Sc8BiSbTe6 (Fmm2); r2SCAN+SOC (remark: doubtful: it includes the strain energy of another functional's geometry); formation energy referenced to the Pmm2 phases of Sc₄SbTe₃ and Sc₄BiTe₃ -0.355 meV/atom